compound & system & functional & remark & result \\
\hline
bare Mo(110) surface & MoOCl4 adsorbed on a full inhibitor layer of butanethiol (bound by BuSH → C4H9S* + ½ H2; 5.9 per nm²), less one molecule per cell,, in-plane cell area 1.54 nm² & transition-state theory on optB88-vdW//r2SCAN+rVV10 & not checked against measurements; its electronic state is in doubt; the inhibitors move aside, over an unknown barrier; with estimated vibrations & E$_{a}$(molecular desorption, 400 °C) in the Arrhenius rate law 4.26 eV; log10 of the molecular desorption rate constant in s⁻¹ at 250 °C -23.5; log10 of the molecular desorption rate constant in s⁻¹ at 400 °C -14.3; log10 of the molecular desorption rate constant in s⁻¹ at 550 °C -8.5 \\
amorphous Si3N4 with 4.3 F and 4.3 NH per nm² & tetrakis(dimethylamido)hafnium adsorbed, 1.16 nm² cell & transition-state theory on ωB97M-V//r2SCAN+rVV10 & not checked against measurements; one patch of a glass that a learned potential made; the slab has a lower form & E$_{a}$(molecular desorption, 250 °C) in the Arrhenius rate law 1.38 eV; log10 of the molecular desorption rate constant in s⁻¹ at 150 °C 5.4; log10 of the molecular desorption rate constant in s⁻¹ at 250 °C 8.6; log10 of the molecular desorption rate constant in s⁻¹ at 350 °C 10.7; log10 of the molecular desorption rate constant in s⁻¹ at 450 °C 12.2 \\
amorphous WO$_{3}$, OH coverage 4.1 nm⁻² (native WOx model) & MoCl5 adsorbed on a full inhibitor layer of butanethiol (bound by BuSH + OH* → C4H9S* + H2O; 4.1 per nm²), in-plane cell area 1.46 nm² & transition-state theory on HSE06-D3(BJ)//r2SCAN+rVV10 & not checked against measurements; one patch of a glass that a learned potential made; with estimated vibrations & E$_{a}$(molecular desorption, 400 °C) in the Arrhenius rate law 0.66 eV; log10 of the molecular desorption rate constant in s⁻¹ at 250 °C 10.2; log10 of the molecular desorption rate constant in s⁻¹ at 400 °C 11.6; log10 of the molecular desorption rate constant in s⁻¹ at 550 °C 12.5 \\
OH-terminated amorphous Al$_{2}$O$_{3}$ (7.2 OH nm⁻²) & MoCl5 adsorbed on a full inhibitor layer of ethanol (bound by EtOH + OH* → C2H5O* + H2O; 5.4 per nm²), in-plane cell area 1.11 nm² & transition-state theory on optB88-vdW//r2SCAN+rVV10 & not checked against measurements; one patch of a glass that a learned potential made; the slab has a lower form; with estimated vibrations & E$_{a}$(molecular desorption, 400 °C) in the Arrhenius rate law 1.03 eV; log10 of the molecular desorption rate constant in s⁻¹ at 250 °C 9.4; log10 of the molecular desorption rate constant in s⁻¹ at 400 °C 11.7; log10 of the molecular desorption rate constant in s⁻¹ at 550 °C 13.1 \\
OH-terminated amorphous SiO$_{2}$ (4.1 OH nm⁻²) & tetrakis(dimethylamido)hafnium adsorbed on a full inhibitor layer of butyltrihydroxysilane (bound by Si(nBu)(OH)3 + H* → SiC4H11O2* + H2O; 2.8 per nm²), in-plane cell area 1.45 nm² & transition-state theory on rev-vdW-DF2//r2SCAN+rVV10 & not checked against measurements; one patch of a glass that a learned potential made; the slab has a lower form; with estimated vibrations & E$_{a}$(molecular desorption, 250 °C) in the Arrhenius rate law 1.09 eV; log10 of the molecular desorption rate constant in s⁻¹ at 150 °C 9.3; log10 of the molecular desorption rate constant in s⁻¹ at 250 °C 11.8 \\
bare C54-TiSi$_{2}$(001) slab & MoCl5 adsorbed on a full inhibitor layer of butanethiol (bound by BuSH → C4H9S* + H*; 5.1 per nm²), in-plane cell area 1.57 nm² & transition-state theory on rev-vdW-DF2//r2SCAN+rVV10 & not checked against measurements; each molecule is taken to wait as the bound ion; the adsorbed precursor is ionized, so this holds only at about one per cell; the slab has a lower form; with estimated vibrations & E$_{a}$(molecular desorption, 400 °C) in the Arrhenius rate law 1.13 eV; log10 of the molecular desorption rate constant in s⁻¹ at 250 °C 5.9; log10 of the molecular desorption rate constant in s⁻¹ at 400 °C 8.4; log10 of the molecular desorption rate constant in s⁻¹ at 550 °C 9.9 \\
OH-terminated amorphous TiO$_{2}$ (4.1 OH nm⁻²) & trichloro(cyclopentadienyl)hafnium adsorbed, in-plane cell area 1.46 nm² & transition-state theory on r2SCAN+rVV10 & not checked against measurements; one patch of a glass that a learned potential made & E$_{a}$(molecular desorption, 250 °C) in the Arrhenius rate law 1.69 eV; log₁₀ of the Arrhenius prefactor for desorption of the intact molecule, in s⁻¹, at 250 °C 19.2; log10 of the molecular desorption rate constant in s⁻¹ at 150 °C -1.0; log10 of the molecular desorption rate constant in s⁻¹ at 250 °C 2.9; log10 of the molecular desorption rate constant in s⁻¹ at 350 °C 5.5; log10 of the molecular desorption rate constant in s⁻¹ at 450 °C 7.3 \\
amorphous HfO2 with 6.7 OH per nm² & bis(cyclopentadienyl)dimethylhafnium adsorbed on a full inhibitor layer of bis(dimethylamino)dimethylsilane (bound by SiMe2(NMe2)2 + H* → SiC4H12N* + C2H7N; 1.7 per nm²), less one molecule per cell,, 1.19 nm² cell & transition-state theory on ωB97M-V//r2SCAN+rVV10 & not checked against measurements; one patch of a glass that a learned potential made; with estimated vibrations & E$_{a}$(molecular desorption, 250 °C) in the Arrhenius rate law 1.19 eV; log10 of the molecular desorption rate constant in s⁻¹ at 150 °C 3.6; log10 of the molecular desorption rate constant in s⁻¹ at 250 °C 6.3; log10 of the molecular desorption rate constant in s⁻¹ at 350 °C 8.2 \\
bare W(110) surface & SiH2I2 adsorbed on a full inhibitor layer of aniline (bound by aniline → C6H6N* + ½ H2; 2.0 per nm²), in-plane cell area 1.48 nm² & transition-state theory on r2SCAN+rVV10 & not checked against measurements; with estimated vibrations & E$_{a}$(molecular desorption, 400 °C) in the Arrhenius rate law 3.15 eV; log₁₀ of the Arrhenius prefactor for desorption of the intact molecule, in s⁻¹, at 400 °C 17.3; log10 of the molecular desorption rate constant in s⁻¹ at 250 °C -13.1; log10 of the molecular desorption rate constant in s⁻¹ at 400 °C -6.3; log10 of the molecular desorption rate constant in s⁻¹ at 550 °C -2.0 \\
bare Ru(0001) surface & bis(cyclopentadienyl)ruthenium adsorbed on a full inhibitor layer of bis(dimethylamino)dimethylsilane (bound by SiMe2(NMe2)2 → SiC6H17N2* + ½ H2; 1.9 per nm²), less one molecule per cell,, in-plane cell area 1.57 nm² & transition-state theory on rev-vdW-DF2//r2SCAN+rVV10 & not checked against measurements; it binds more strongly between the inhibitors; rates may be too high at low temperature; with estimated vibrations & E$_{a}$(molecular desorption, 250 °C) in the Arrhenius rate law 0.79 eV; log10 of the molecular desorption rate constant in s⁻¹ at 150 °C 6.8; log10 of the molecular desorption rate constant in s⁻¹ at 250 °C 8.7; log10 of the molecular desorption rate constant in s⁻¹ at 350 °C 9.9 \\
bare Pt(111) surface & MoO2Cl2 adsorbed on a full inhibitor layer of aniline (bound by aniline → aniline*; 1.8 per nm²), in-plane cell area 1.67 nm² & transition-state theory on r2SCAN+rVV10 & not checked against measurements; with estimated vibrations & E$_{a}$(molecular desorption, 400 °C) in the Arrhenius rate law 1.41 eV; log₁₀ of the Arrhenius prefactor for desorption of the intact molecule, in s⁻¹, at 400 °C 17.4; log10 of the molecular desorption rate constant in s⁻¹ at 250 °C 3.7; log10 of the molecular desorption rate constant in s⁻¹ at 400 °C 6.8; log10 of the molecular desorption rate constant in s⁻¹ at 550 °C 8.7 \\
clean (100) surface of TiN & MoF6 adsorbed on a full inhibitor layer of pyridine (bound by pyridine → C5H4N* + ½ H2; 4.5 per nm²), in-plane cell area 1.78 nm² & transition-state theory on rev-vdW-DF2//r2SCAN+rVV10 & not checked against measurements; each molecule is taken to wait as the bound ion; its electronic state is in doubt; the adsorbed precursor is ionized, so this holds only at about one per cell; with estimated vibrations & E$_{a}$(molecular desorption, 400 °C) in the Arrhenius rate law 1.75 eV; log10 of the molecular desorption rate constant in s⁻¹ at 250 °C -1.6; log10 of the molecular desorption rate constant in s⁻¹ at 400 °C 2.2; log10 of the molecular desorption rate constant in s⁻¹ at 550 °C 4.6 \\
disordered RuO2 layer on Ru(0001), with 3.8 OH per nm² (a model of ruthenium's native oxide) & HfCl4 adsorbed on a full inhibitor layer of acetic acid (bound by AcOH + OH* → C2H3O2* + H2O; 3.8 per nm²), 1.57 nm² cell & transition-state theory on rev-vdW-DF2//r2SCAN+rVV10 & not checked against measurements; its electronic state is in doubt; one patch of a glass that a learned potential made; with estimated vibrations & E$_{a}$(molecular desorption, 250 °C) in the Arrhenius rate law 1.51 eV; log10 of the molecular desorption rate constant in s⁻¹ at 150 °C 0.7; log10 of the molecular desorption rate constant in s⁻¹ at 250 °C 4.2; log10 of the molecular desorption rate constant in s⁻¹ at 350 °C 6.5 \\
bare Cu(111) surface & MoO2Cl2 adsorbed on a full inhibitor layer of pyridine (bound by pyridine → C5H4N* + ½ H2; 4.7 per nm²), in-plane cell area 1.48 nm² & transition-state theory on rev-vdW-DF2//r2SCAN+rVV10 & not checked against measurements; the adsorbed precursor is ionized, so this holds only at about one per cell; with estimated vibrations & E$_{a}$(molecular desorption, 400 °C) in the Arrhenius rate law 0.89 eV; log10 of the molecular desorption rate constant in s⁻¹ at 250 °C 7.8; log10 of the molecular desorption rate constant in s⁻¹ at 400 °C 9.8; log10 of the molecular desorption rate constant in s⁻¹ at 550 °C 10.9 \\
hydroxylated m-ZrO$_{2}$($\bar{1}$11) slab carrying 4.5 bridging OH per nm² & bis(ethylcyclopentadienyl)ruthenium adsorbed on a full inhibitor layer of bis(dimethylamino)dimethylsilane (bound by SiMe2(NMe2)2 + H* → SiC4H12N* + C2H7N; 2.3 per nm²), less one molecule per cell,, in-plane cell area 1.33 nm² & transition-state theory on optB88-vdW//r2SCAN+rVV10 & not checked against measurements; with estimated vibrations & E$_{a}$(molecular desorption, 250 °C) in the Arrhenius rate law 1.28 eV; log10 of the molecular desorption rate constant in s⁻¹ at 150 °C 2.9; log10 of the molecular desorption rate constant in s⁻¹ at 250 °C 5.9; log10 of the molecular desorption rate constant in s⁻¹ at 350 °C 7.8 \\
OH-terminated amorphous Ta$_{2}$O$_{5}$ (4.7 OH nm⁻²) & tricarbonyl(trimethylenemethane)ruthenium adsorbed on a full inhibitor layer of acetylacetone (enol) (bound by Hacac + OH* → C5H7O2* + H2O; 3.1 per nm²), in-plane cell area 1.27 nm² & transition-state theory on r2SCAN+rVV10 & not checked against measurements; one patch of a glass that a learned potential made; the slab has a lower form; with estimated vibrations & E$_{a}$(molecular desorption, 250 °C) in the Arrhenius rate law 0.61 eV; log₁₀ of the Arrhenius prefactor for desorption of the intact molecule, in s⁻¹, at 250 °C 17.6; log10 of the molecular desorption rate constant in s⁻¹ at 150 °C 10.3; log10 of the molecular desorption rate constant in s⁻¹ at 250 °C 11.7; log10 of the molecular desorption rate constant in s⁻¹ at 350 °C 12.6 \\